First-principles data

* P6_3/mmc Zn(10-10)/Fm-3m CaS(100) stack: r2SCAN+rVV10 with HSE06 band edges (remark: this method failed a lab check: a barrier's change between two metals on one substrate) n-SBH 0.878 eV, p-SBH 2.52 eV
* PtSi/InP(110) stack: r2SCAN with HSE06 band edges (remark: this method failed a lab check: a barrier's change between two contacts on one III–V crystal; this method failed a lab check: a barrier's change between two nitrides or other such compounds on Si or Ge) n-SBH 0.351 eV, p-SBH 0.985 eV
* I4/mmm La2BiO2(101)/F-43m CdS(111)A stack, lattice match 2: r2SCAN+rVV10 with HSE06 band edges (remark: this method failed a lab check: a barrier's change between two metals on one substrate) n-SBH 0.379 eV, p-SBH 1.73 eV
* P4/mmm MnIr(112) on Fm-3m LiBr(100), fit 3: r2SCAN+rVV10 with HSE06 band edges (remark: this method failed a lab check: a barrier's change between two metals on one substrate) n-SBH 2.71 eV, p-SBH 3.42 eV
* Fm-3m Co2FeAl(110)/Pnma YScO3(001) stack: r2SCAN+rVV10 with HSE06 band edges (remark: this method failed a lab check: a barrier's change between two metals on one substrate) n-SBH 3.08 eV, p-SBH 3.23 eV
* P63/mmc Nb2AlC(0001) on P63mc GaN(0001)A, fit 2: r2SCAN+rVV10 with HSE06 band edges (remark: this method failed a lab check: a barrier's change between two metals on one substrate) n-SBH 1.17 eV, p-SBH 2.03 eV
* Fm-3m Pt(110) on Pnma Sb2S3(100): r2SCAN+rVV10 with HSE06 band edges (remark: this method failed a lab check: a barrier's change between two metals on one substrate) n-SBH 1.07 eV, p-SBH 0.719 eV [lab value: Pt on Sb2S3: Schottky barrier for electrons = 0.59 eV (n-type, chemically deposited polycrystalline film, measured at 1 MHz)]
* R-3m PdCoO2(01-12)/R-3m CuAlO2(01-12) stack: r2SCAN+rVV10 with HSE06 band edges (remark: this method failed a lab check: a barrier's change between two metals on one substrate) n-SBH 2.16 eV, p-SBH 1.34 eV
* Mo(110) on ZrSiO4(101) (zircon structure): r2SCAN+rVV10 with HSE06 band edges n-SBH 2.23 eV
* Fm-3m Al(100)/R-3 CaSnF6(01-12) stack: r2SCAN+rVV10 with HSE06 band edges (remark: this method failed a lab check: a barrier's change between two metals on one substrate) n-SBH 0.509 eV, p-SBH 7.46 eV
* monolayer GeS supported on NbS2: r2SCAN+rVV10 with HSE06 band edges (remark: this method failed a lab check: a barrier's change between two contacts, against spectra) n-SBH 2.18 eV, p-SBH 0.223 eV
* Pm-3m SrTl(100)/Fm-3m NaF(100) stack: r2SCAN+rVV10 with HSE06 band edges (remark: this method failed a lab check: a barrier's change between two metals on one substrate) n-SBH 3.85 eV, p-SBH 4.99 eV
* I4/mmm TiAl3(001)/Fm-3m NaCl(100) stack: r2SCAN+rVV10 with HSE06 band edges (remark: this method failed a lab check: a barrier's change between two metals on one substrate) n-SBH 1.20 eV, p-SBH 5.49 eV
* monolayer PtTe2 on Bi(01-12): r2SCAN+rVV10 with HSE06 band edges (remark: this method failed a lab check: a barrier's change between two contacts, against spectra) n-SBH 0.578 eV, p-SBH 0.0735 eV
* Ti5Si3 on ZnS(001): r2SCAN with HSE06 band edges (remark: this method failed a lab check: a barrier's change between two contacts on one III–V crystal; this method failed a lab check: a barrier's change between two nitrides or other such compounds on Si or Ge) n-SBH 1.22 eV, p-SBH 2.14 eV
* Fm-3m Pt(111)/P6_3mc AlN(10-10) stack, lattice match 2: r2SCAN+rVV10 with HSE06 band edges (remark: this method failed a lab check: a barrier's change between two metals on one substrate) n-SBH 3.47 eV, p-SBH 2.18 eV [lab value: Pt on AlN: Schottky barrier for electrons = 0.9 eV (film, 293 K, apparent barrier, ideality factor 5.5, Si-doped n-type, 2 nm GaN cap, forward I-V)]